DFT results

SrCoO$_2$ [Pnma, no. 62] / r2SCAN+U / cell volume per atom: 14 A^3/atom
LiSmOSe [P4/nmm, no. 129] / GGA-PBE / cell volume per atom: 18 A^3/atom